formula & case & theory & result \\
\hline
4H-SiC & F_C-V_C pair, both on k sites of C, spin moment 0 μB in charge state +1 and 1 μB in charge state 0, metastable in charge state +1 & r²SCAN & ΔQ in the one-dimensional configuration coordinate diagram (+1/0) 3.20 amu^½ Å; maximum ionic displacement between the +1 and 0 charge states 0.63 Å \\
gas-phase oxidative addition WCp2 + GeH4 → WH(GeH3)Cp2 & - & ωB97X-D3(BJ) & reaction entropy change ΔS at 298 K and a pressure of 1 bar -162.6 J/(mol K); zero-point energy difference (products minus reactants) 15.3 kJ/mol \\